First-principles data

Mo0.476Nb1.524C (space group P-31m), random alloy; r²SCAN; mean nearest-neighbor Mo–C bond distance 2.14 Å; mean nearest-neighbor Nb–C bond distance 2.18 Å
V0.25Mo0.75 (space group Im-3m), random alloy; r²SCAN; mean nearest-neighbour V–V distance 2.69 Å; mean nearest-neighbor V–Mo bond distance 2.68 Å; mean nearest-neighbour Mo–Mo distance 2.70 Å
Sn$_{0.743}$Sr$_{0.257}$Te (space group Fm-3m, no. 225), random substitutional alloy; r2SCAN+rVV10; mean nearest-neighbor Sn–Te bond distance 3.20 Å; mean nearest-neighbor Sr–Te bond distance 3.28 Å
Hf$_{0.75}$Mg$_{0.25}$B$_2$ (space group P6/mmm, no. 191), random substitutional alloy; r²SCAN; mean nearest-neighbor Hf–B bond distance 2.51 Å; mean nearest-neighbor Mg–B bond distance 2.51 Å
LaNi0.75Fe0.25O3 (space group R-3c), random alloy; r2SCAN+U (remark: One of its two starts of the spins gave no result, and may have been far lower, so its energies are only upper limits); mean nearest-neighbor Ni–O bond distance 1.96 Å; mean nearest-neighbor Fe–O bond distance 1.95 Å
Ca$_{0.25}$Sr$_{0.75}$Rh$_2$Ge$_2$ (space group I4/mmm, no. 139), random substitutional alloy; r²SCAN; mean nearest-neighbor Ca–Rh bond distance 3.38 Å; mean nearest-neighbor Ca–Ge bond distance 3.26 Å; mean nearest-neighbor Sr–Rh bond distance 3.41 Å; mean nearest-neighbor Sr–Ge bond distance 3.28 Å
La$_3$Ni$_2$Rh$_2$Ge$_4$ (space group Immm, no. 71), random substitutional alloy; r²SCAN; mean nearest-neighbor Ni–Ge bond distance 2.39 Å; mean nearest-neighbor Rh–Ge bond distance 2.49 Å
CaNi0.5Fe0.5Si2O6 (space group C2/c), random alloy; r2SCAN+U; mean nearest-neighbor Ni–O bond distance 2.08 Å; mean nearest-neighbor Fe–O bond distance 2.13 Å
Nb$_{0.75}$Gd$_{0.25}$B$_2$ (space group P6/mmm, no. 191), random substitutional alloy; r²SCAN; mean nearest-neighbor Nb–B bond distance 2.50 Å; mean nearest-neighbor Gd–B bond distance 2.55 Å
Ni$_{0.875}$Ge$_{0.125}$O (space group Fm-3m, no. 225), random substitutional alloy; r2SCAN+U; mean nearest-neighbor Ni–O bond distance 2.12 Å; mean nearest-neighbor Ge–O bond distance 2.29 Å
Mg$_{0.25}$Zn$_{0.75}$SiN$_2$ (space group Pna2$_1$, no. 33), random substitutional alloy; r²SCAN; mean nearest-neighbor Mg–N bond distance 2.07 Å; mean nearest-neighbor Zn–N bond distance 2.05 Å
Mn1.5Ca0.5SiO4 (space group Pnma), random alloy; r2SCAN+U; mean nearest-neighbor Mn–O bond distance 2.23 Å; mean nearest-neighbor Ca–O bond distance 2.33 Å
Nb$_{1.5}$Sb$_{0.5}$O$_5$ (space group C2/c, no. 15), random substitutional alloy; r²SCAN; mean nearest-neighbor Nb–O bond distance 2.01 Å; mean nearest-neighbor Sb–O bond distance 1.99 Å
ZnGa$_{0.5}$Rh$_{1.5}$O$_4$ (space group Fd-3m, no. 227), random substitutional alloy; r²SCAN; mean nearest-neighbor Ga–O bond distance 2.00 Å; mean nearest-neighbor Rh–O bond distance 2.05 Å
Lu0.75Tb0.25VO4 (space group I41/amd), random alloy; r²SCAN; mean nearest-neighbor Lu–O bond distance 2.33 Å; mean nearest-neighbor Tb–O bond distance 2.37 Å
BiV$_{0.75}$As$_{0.25}$O$_4$ (space group I4$_1$/a, no. 88), random substitutional alloy; r²SCAN; mean nearest-neighbor V–O bond distance 1.72 Å; mean nearest-neighbor As–O bond distance 1.70 Å
Sn$_{0.121}$Zr$_{0.879}$Se$_2$ (space group P-3m1, no. 164), random substitutional alloy; r2SCAN+rVV10; mean nearest-neighbor Sn–Se bond distance 2.71 Å; mean nearest-neighbor Zr–Se bond distance 2.69 Å
AgAl0.625Ga0.375Se2 (space group I-42d), random alloy; r²SCAN; mean nearest-neighbor Al–Se bond distance 2.40 Å; mean nearest-neighbor Ga–Se bond distance 2.42 Å
Cu$_3$Sb$_{0.75}$Fe$_{0.25}$S$_4$ (space group I-42m, no. 121), random substitutional alloy; r²SCAN; mean nearest-neighbor Sb–S bond distance 2.43 Å; mean nearest-neighbor Fe–S bond distance 2.26 Å
Sr0.486Ba0.514O2 (space group I4/mmm), random alloy; r²SCAN; mean nearest-neighbor Sr–O bond distance 2.67 Å; mean nearest-neighbor Ba–O bond distance 2.76 Å
Mo$_{0.25}$Cr$_{0.75}$P$_4$ (space group C2/c, no. 15), random substitutional alloy; r²SCAN; mean nearest-neighbor Mo–P bond distance 2.42 Å; mean nearest-neighbor Cr–P bond distance 2.36 Å
Zn$_{0.125}$Mg$_{0.875}$TiO$_3$ (space group R-3, no. 148), random substitutional alloy; r²SCAN; mean nearest-neighbor Zn–O bond distance 2.12 Å; mean nearest-neighbor Mg–O bond distance 2.10 Å
BP0.108As0.892 (space group F-43m), random alloy; r²SCAN; mean nearest-neighbor B–P bond distance 1.99 Å; mean nearest-neighbor B–As bond distance 2.07 Å
GdAl0.75Ga0.25O3 (space group Pnma), random alloy; r²SCAN; mean nearest-neighbor Al–O bond distance 1.91 Å; mean nearest-neighbor Ga–O bond distance 1.97 Å